DFT results

rVV10 run on MnZnS₂ (P4̄m2, no. 115), lattice fixed to that of MnZnSe₂ finished: theoretical band gap = 1.27 eV
PBEsol run on MnPdNi₄ (F4̄3m, no. 216) finished: lowest optical phonon at the zone centre (negative if imaginary) = 75.99 cm⁻¹
r2SCAN+D3(BJ) run on YGaTe3 (Cmc21) finished: electron effective mass = 0.28 m_e
r2SCAN+D3(BJ)-ATM run on tetragonal SrHfO₃ finished: mean electronic relative permittivity = 4.086, long-wavelength refractive index (mean over directions) = 2.021, birefringence (extraordinary less ordinary index) = 0.027